{"compound": "Au substituting for Cu at the Σ5 (210)[001] symmetric tilt grain boundary in fcc Cu", "system": "one Au atom per 0.14 nm² of boundary, pulled along its normal at 0 K with the lateral lattice held, 30-site bicrystal 3.6 Å across at its narrowest with boundaries 12 Å apart", "method": "DFT-r2SCAN", "remark": "not checked against measurements; too small to tell from the scatter between runs", "change in the ideal tensile strength from the clean boundary's [%]": 0.5}